DFT results

At the r2SCAN+rVV10 level, BiSbS3 (R3m) shows a V/N of 25 A^3/atom. According to r2SCAN meta-GGA, SrFeSi (P4/nmm, no. 129) (spin-paired calculation) has a V/N of 24 A^3/atom. According to r2SCAN meta-GGA, LiFe2Ir4Ga (Pmm2, no. 25) has a V/N of 13 A^3/atom. At the r2SCAN+U level, KLiMnAs2O6 (P2_1, no. 4) shows a V/N of 16 A^3/atom. According to HSE06 hybrid DFT, SrMg5P4 (P-3m1, no. 164) has a V/N of 21 A^3/atom. At the HSE06 hybrid DFT level, Cu4BeSi2S7 (Cc) shows a V/N of 17 A^3/atom. According to r2SCAN meta-GGA, TiCu6Ga6 (Immm) has a V/N of 14 A^3/atom. According to r2SCAN+rVV10, K24Mg3AlI32 (R3m, no. 160) has a V/N of 44 A^3/atom. According to r2SCAN meta-GGA, K2Cu2PtS4 (C2/m, no. 12) has a V/N of 20 A^3/atom. According to r2SCAN+rVV10, Zr5InB8Sb (P3m1, no. 156) has a V/N of 13 A^3/atom. According to r2SCAN meta-GGA, Sc8Ta8N16H (P-6m2) (no spin) has a V/N of 10 A^3/atom. According to r2SCAN0, K2Y3BO4N2 (R-3m) has a V/N of 15 A^3/atom. According to SCAN, Sc2Ru5RhAl4 (P-3m1, no. 164) has a V/N of 14 A^3/atom. At the r2SCAN meta-GGA level, Cu14Al14TeS27 (Pm, no. 6) (spin-paired calculation) shows a V/N of 19 A^3/atom. According to r2SCAN meta-GGA, NaCo4GeO10 (C2/m) has a V/N of 12 A^3/atom. According to DFT (PBEsol), HfZr3SnB2N2 (P6_3mc, no. 186) has a V/N of 13 A^3/atom.